Simulation summary

| Crystal | Symmetry | Case | Theory | Remark | Result |
|---|---|---|---|---|---|
| O4SrY2 | Fd-3m, cubic | N_O defect | HSE06 | - | double donor level (+2/+1) above Ev 1.30 eV; double donor level (+2/+1) below Ec 3.97 eV; donor level (+1/0) above Ev 1.40 eV; donor level (+1/0) below Ec 3.87 eV; acceptor level (0/-1) above Ev 2.28 eV; acceptor level (0/-1) below Ec 3.00 eV |
| PbTeO3 | P41 | (110) surface, ending in half a plane of Pb2Te2 over 2 O, from the bulk band edges | HSE06 | - | ionization energy 6.4 eV |
| STeV | P3m1, trigonal | - | r2SCAN+rVV10 | - | magnetic moment per atom 0.0 μB per atom |
| ordered Sr1.5Ca0.5Ge | Ibam, orthorhombic | (010) facet, top layer Sr, then Ge | r²SCAN | - | surface energy 0.6 J/m² |
| Ca4NiO6 | R-3c, rhombohedral | Ca_i defect | r2SCAN with HSE06 band edges | further charges may be stable | full width at half maximum of the emission band at room temperature for hole capture at charge +1 0.53 eV |
| AsCoRh | Pnma, orthorhombic | - | r²SCAN | - | magnetic moment per atom 0.3 μB per atom |
| Sr2Zn2As3 | C2/m | As vacancy, site 4i at 0.43 0 0.38 | r2SCAN with HSE06 band edges | - | N_unpaired (q = +1) 0.00; N_unpaired (q = 0) 1; N_unpaired (q = -1) 0.00 |
| Ge3IrLa | I4mm, tetragonal | neutral V_La defect, La-rich growth conditions | r²SCAN | - | formation energy before relaxation 4.70 eV; change in net magnetisation 0.0 Bohr magnetons |